{"compound": "ScGaI4", "space_group": "C2/m", "method": "r2SCAN+rVV10", "electron effective mass [m_e]": 1.40}
{"compound": "KAcSiS4", "space_group": "#11", "method": "r2SCAN+rVV10", "electron effective mass [m_e]": 1.20}
{"compound": "Cs5FeO4", "space_group": "P21/c", "method": "r2SCAN+U+rVV10", "electron effective mass [m_e]": 0.56}
{"compound": "TlPdInCl6", "space_group": "#149", "method": "r2SCAN+rVV10", "electron effective mass [m_e]": 6.20}
{"compound": "C15H9NO2", "space_group": "#2", "method": "r2SCAN+rVV10", "electron effective mass [m_e]": 7.00}
{"compound": "Ba2Zn2P3", "space_group": "C2/m", "method": "r2SCAN+rVV10", "electron effective mass [m_e]": 0.48}
{"compound": "Rb2PbSnSb2", "space_group": "#156", "method": "r2SCAN+rVV10", "electron effective mass [m_e]": 0.17}
{"compound": "Sr2YMn2GaO7", "space_group": "Ima2", "method": "r2SCAN+U", "electron effective mass [m_e]": 0.65}
{"compound": "Sr2GdCu2NbO8", "space_group": "I4/mcm", "method": "r²SCAN", "electron effective mass [m_e]": 1.10}
{"compound": "Cu2FeSiS4", "space_group": "I-42m", "method": "r²SCAN", "electron effective mass [m_e]": 4.20}
{"compound": "ZnMnSi2O6", "space_group": "C2/c", "method": "r2SCAN+U", "electron effective mass [m_e]": 0.47}
{"compound": "Sr2OSe", "space_group": "#129", "method": "r2SCAN+rVV10", "electron effective mass [m_e]": 0.44}
{"compound": "Cu6WSiS8", "space_group": "P63mc", "method": "r²SCAN", "electron effective mass [m_e]": 6.70}
{"compound": "Bi2S2BrCl", "space_group": "#25", "method": "r2SCAN+rVV10", "electron effective mass [m_e]": 0.27}
{"compound": "Tl2NdBiS4", "space_group": "#10", "method": "r2SCAN+rVV10", "electron effective mass [m_e]": 0.26}
{"compound": "Gd2US5", "space_group": "#62", "method": "r²SCAN", "electron effective mass [m_e]": 1.10}
{"compound": "CuF3 (copper(III) fluoride)", "space_group": "#167", "method": "r²SCAN", "electron effective mass [m_e]": 4.10}
{"compound": "CaHBr2", "space_group": "#12", "method": "r2SCAN+rVV10", "electron effective mass [m_e]": 1.10}
{"compound": "K2SrHgF8", "space_group": "P2/m", "method": "r²SCAN", "electron effective mass [m_e]": 14.00}
{"compound": "BaCu2Te2", "space_group": "I4/mmm", "method": "r2SCAN+rVV10", "electron effective mass [m_e]": 0.30}
{"compound": "TbPdBi", "space_group": "#216", "method": "r2SCAN+rVV10", "electron effective mass [m_e]": 0.48}
{"compound": "BeZnSn2As4", "space_group": "#82", "method": "r²SCAN", "electron effective mass [m_e]": 0.10}
{"compound": "Bi2TeSCl2", "space_group": "#156", "method": "r2SCAN+rVV10", "electron effective mass [m_e]": 0.59}
{"compound": "AgScS2", "space_group": "#12", "method": "r²SCAN", "electron effective mass [m_e]": 0.72}